* ordered Ba0.5Ca0.5Mg2Sb2 (Cmmm, orthorhombic), lattice parameters set to BaCaMg4Bi4 values: LDA calculated smallest direct gap 0.458 eV
* 21R-silicon carbide, sheared by +4.5% between the [1-100] and [11-20] axes: HSE06 calculated smallest direct gap 3.834 eV [expt.: unstrained SiC (cubic, F-43m): smallest direct gap 6.0 eV (300 K)]
* NiAs-type vanadium monosulfide, at 5 GPa: vdW-DF3-opt1 density of states within about 0.2 eV of the Fermi level 0.712 states/eV per atom, mean Fermi velocity 3.779 10⁵ m/s
* BiCa2I (P3m1, trigonal): PET-OMat-S+D3(BJ) (machine-learned potential) (remark: without LO-TO splitting) top optical phonon 209 cm⁻¹